surface of HO–Si(O)(O)–Si–CH3 dimers at a strain of +0.5% | VASP (PBE, half hole) | Si 2p core-level shift of the left atom 2.80 eV | Si(2p) core-electron binding energy shift at the right atom 0.53 eV